First-principles data

gas-phase DEA channel PH$_2$(SH) + e⁻ → PH$_2$ + SH⁻; PBE0-D3(BJ)//ωB97X-D3(BJ) (remark: not checked against measurements); thermochemical threshold energy at 0 K: 0.61 eV
gas-phase EI fragmentation pathway WO(OH) + e⁻ → [WO]⁺ + OH + 2e⁻; r²SCAN-D4//ωB97X-D3(BJ) (remark: not checked against measurements); thermochemical threshold energy at 0 K: 12.83 eV
gas-phase ion-pair dissociation e⁻ + AlH$_2$(OH) → AlH(OH)⁺ + H⁻ + e⁻; PBE0-D3(BJ)//ωB97X-D3(BJ) (remark: not checked against measurements); thermochemical threshold energy at 0 K: 9.98 eV
the gas-phase dissociative ionization e⁻ + CoMe(CO)2 → CoMe(CO) + CO⁺ + 2 e⁻; PBE0-D3(BJ)//ωB97X-D3(BJ) (remark: not checked against measurements); thermochemical threshold energy at 0 K: 14.93 eV
gas-phase dissociative electron attachment e⁻ + BF3(PMe3) → BF3⁻ + PMe3; r²SCAN-D4//ωB97X-D3(BJ) (remark: not checked against measurements); thermochemical threshold energy at 0 K: 1.16 eV
dissociative electron ionisation of an isolated NiOF molecule into NiF⁺, atomic oxygen and 2 outgoing electrons; PBE0-D3(BJ)//ωB97X-D3(BJ) (remark: not checked against measurements); thermochemical threshold energy at 0 K: 13.08 eV
the gas-phase dissociative electron attachment e⁻ + GaMe(Me-amd) → Ga(Me-amd) + CH3⁻, Me-amd: N,N'-dimethylacetamidinato; r²SCAN-D4//ωB97X-D3(BJ) (remark: not checked against measurements); thermochemical threshold energy at 0 K: 1.43 eV
gas-phase DEA channel MgH(OH) + e⁻ → MgH + OH⁻; CCSD(T)//ωB97X-D3(BJ) (remark: not checked against measurements); thermochemical threshold energy at 0 K: 3.04 eV